{"formula": "Nd3Ru2Ge2", "sg": "Pbcm, no. 57", "xc": "r2SCAN meta-GGA", "ΔEf [eV/atom]": -0.7}
{"formula": "Ca2Pt3CuSn4", "sg": "P-4m2, no. 115", "xc": "r2SCAN meta-GGA", "ΔEf [eV/atom]": -0.7}
{"formula": "Ti2FeGe2", "sg": "P4/mbm, no. 127", "xc": "r2SCAN meta-GGA", "ΔEf [eV/atom]": -0.5}
{"formula": "RhAuGa4", "sg": "Imma", "xc": "r2SCAN meta-GGA", "ΔEf [eV/atom]": -0.4}
{"formula": "C18H14N2", "sg": "Pc, no. 7", "xc": "r²SCAN+rVV10", "ΔEf [eV/atom]": 0.0}
{"formula": "C10H15ClCuN2O2S", "sg": "P-1, no. 2", "xc": "r²SCAN+rVV10", "ΔEf [eV/atom]": -0.2}
{"formula": "NaAgPtF6", "sg": "P-31c, no. 163", "xc": "r2SCAN meta-GGA", "ΔEf [eV/atom]": -1.9}
{"formula": "Li2SrHgF8", "sg": "P-1", "xc": "r2SCAN meta-GGA", "ΔEf [eV/atom]": -2.5}